Calculated properties

HSE06 hybrid DFT gives vanadium telluride (V7Te12) (space group C2/m, #12) a calculated bandgap of 0.00 eV.
HSE06 hybrid DFT gives C22H32Cl2Cu2N6O10 (space group P-1, #2) a calculated bandgap of 3.21 eV.
r2SCAN meta-GGA predicts that NbP3O9 (space group Cc, #9) has a calculated bandgap of 0.65 eV.
HSE06 hybrid DFT predicts that Rb2Sb2OF10 (space group P21/c, #14) has a calculated bandgap of 6.28 eV.
HSE06 hybrid DFT gives MgNiIr2 intermetallic (space group Cm, #8) a calculated bandgap of 0.00 eV.
r2SCAN+rVV10 gives Sr3NAt3 (space group C2/m, #12) a calculated bandgap of 1.59 eV.
r2SCAN meta-GGA predicts that Ca2PtZn3 intermetallic (space group P63/mmc, #194) has a calculated bandgap of 0.00 eV.
HSE06 hybrid DFT predicts that iron gallium oxide (Fe2GaO4) (space group C2/c, #15) has a calculated bandgap of 1.07 eV.
HSE06 hybrid DFT predicts that SrY2Te4 (space group P2/m) has a calculated bandgap of 1.33 eV.
r2SCAN meta-GGA gives RhPdPt14 intermetallic (space group Amm2, #38) a calculated bandgap of 0.00 eV.
HSE06 hybrid DFT gives C5H5CuIN3O (space group C2/c, #15) a calculated bandgap of 1.49 eV.
GW (G0W0 from HSE06) gives SnZnSbP (space group I212121, #24) a calculated bandgap of 0.65 eV.
HSE06 hybrid DFT gives zinc cobalt oxide (Zn2CoO4) (space group P4122, #91) a calculated bandgap of 2.31 eV.
HSE06 hybrid DFT gives Tl5AsS4 (space group C2/m) a calculated bandgap of 0.61 eV.
HSE06 hybrid DFT predicts that copper palladium platinum sulfide (CuPdPtS4) (space group Imma, #74) has a calculated bandgap of 0.26 eV.
HSE06 hybrid DFT predicts that hafnium selenide (Hf2Se3) (space group C2/c, #15) has a calculated bandgap of 0.00 eV.